First-principles data

WMoSe4 (space group Pmmn), sheet, 1 layer by PBE+D3(BJ) → heat of formation -0.51 eV per atom
SnGe$_3$O$_8$ (space group Pmmm) by LDA (remark: doubtful: it includes the strain energy of another functional's geometry) → heat of formation -1.98 eV per atom
TiCr$_3$Fe$_4$S$_8$ (space group P-3m1) by SevenNet-l3i5 (machine-learned potential) (remark: not the ground state; doubtful: it relaxed to a cell whose proportions differ from the given one's by over 8%) → heat of formation -0.48 eV per atom
Cs2PdBr4 (space group P4/mmm) by PBE → heat of formation -1.32 eV per atom